Task: estimate the DFT code (PBE) result for Pt/Pd(111) under −2% strain at 150 °C.
Answer: d-band center relative to the Fermi level -2.29 eV, min. ΔE_ex with the 2nd layer 0.08 eV, M–CO stretching frequency of atop CO 502 1/cm, temperature at which desorption occurs 505 K and adsorbed CO coverage 0.56 ML

Q: What does VASP (RPBE) give for −2% strained Pt/Os/Ru(0001) at 170 °C?
A: The d-band center relative to the Fermi level is -2.67 eV, the min. ΔE_ex with the 2nd layer is 0.44 eV, the CO adsorption energy E_ads is -1.22 eV, the M–CO stretching frequency of atop CO is 522 1/cm and the atop CO C-O stretch is 2081 1/cm.

Q: What does RPBE give for Rh3Ag/Rh(111) at +2% strain, 150 °C?
A: The d-band center relative to the Fermi level is -1.57 eV, the min. ΔE_ex with the 2nd layer is 1.10 eV and the CO adsorption energy E_ads is -1.73 eV.

Task: estimate the VASP (RPBE) result for Pd3Pt on Rh(111) at 50 °C.
Answer: d-band center relative to the Fermi level -2.00 eV, min. ΔE_ex with the 2nd layer 0.36 eV, M–CO stretching frequency of atop CO 479 1/cm, temperature at which desorption occurs 367 K and adsorbed CO coverage 0.30 ML

Task: estimate the DFT code (PBE) result for Pt3Rh/Pt(111) at +2% strain, 50 °C.
Answer: d-band center relative to the Fermi level -2.20 eV, min. ΔE_ex with the 2nd layer -0.31 eV, CO adsorption energy E_ads -2.01 eV, M–CO stretching frequency of atop CO 514 1/cm and atop CO C-O stretch 2038 1/cm

Q: What does our DFT code (PBE) give for Pd/Rh(111) at +2% strain?
A: The d-band center relative to the Fermi level is -2.15 eV, the min. ΔE_ex with the 2nd layer is 0.43 eV, the height of OH above the scaling line is 0.00 eV and the overpotential for O₂ reduction is 0.909 V.

Task: estimate the RPBE result for the Pd/Ir/Ru(0001) surface.
Answer: d-band center relative to the Fermi level -2.25 eV, min. ΔE_ex with the 2nd layer 1.06 eV and height of OH above the scaling line 0.06 eV

Task: estimate the RPBE result for the Ag3Cu/Pt/Au(111) system at a strain of −0.2% and a temperature of 190 °C.
Answer: d-band center relative to the Fermi level -3.70 eV, min. ΔE_ex with the 2nd layer 0.05 eV and CO adsorption energy E_ads -0.630 eV

Task: estimate the DFT code (PBE) result for Ir(111) (T = 100 °C).
Answer: d-band center relative to the Fermi level -2.40 eV, min. ΔE_ex with the 2nd layer 0.00 eV, CO adsorption energy E_ads -1.93 eV, M–CO stretching frequency of atop CO 524 1/cm and atop CO C-O stretch 2048 1/cm

Task: estimate the RPBE result for the +1.4% strained Pd3Rh/Ir(111) surface at 50 °C.
Answer: d-band center relative to the Fermi level -2.21 eV, min. ΔE_ex with the 2nd layer 0.16 eV and CO adsorption energy E_ads -1.63 eV

Task: estimate the DFT code (PBE) result for Pd(111) (T = 200 °C).
Answer: d-band center relative to the Fermi level -1.81 eV, min. ΔE_ex with the 2nd layer 0.00 eV, M–CO stretching frequency of atop CO 460 1/cm and temperature at which desorption occurs 611 K

Task: estimate the VASP (RPBE) result for Pt/Rh/Pd(111) at −1% strain.
Answer: d-band center relative to the Fermi level -2.21 eV, min. ΔE_ex with the 2nd layer 0.19 eV, height of OH above the scaling line 0.16 eV, overpotential for O₂ reduction 0.590 V and overpotential η of hydrogen evolution 0.12 V

Q: What does VASP (RPBE) give for the −1.7% strained Rh3Cu/Ru(0001) surface at 250 °C?
A: The d-band center relative to the Fermi level is -1.77 eV, the min. ΔE_ex with the 2nd layer is 0.47 eV, the CO adsorption energy E_ads is -1.51 eV and the atop CO C-O stretch is 2030 1/cm.

Task: estimate the DFT code (PBE) result for Pt/Rh(111) at +2% strain, 150 °C.
Answer: d-band center relative to the Fermi level -2.51 eV, min. ΔE_ex with the 2nd layer 0.30 eV, M–CO stretching frequency of atop CO 483 1/cm, temperature at which desorption occurs 404 K and adsorbed CO coverage 0.48 ML

Q: What does RPBE give for Pt3Rh/Pd(111) under −1% strain?
A: The d-band center relative to the Fermi level is -2.07 eV, the min. ΔE_ex with the 2nd layer is -0.32 eV and the height of OH above the scaling line is 0.15 eV.

Task: estimate the DFT code (PBE) result for the +2% strained Pd3Rh/Pt(111) surface at 50 °C.
Answer: d-band center relative to the Fermi level -1.88 eV, min. ΔE_ex with the 2nd layer -0.34 eV, CO adsorption energy E_ads -2.20 eV, M–CO stretching frequency of atop CO 517 1/cm and atop CO C-O stretch 2014 1/cm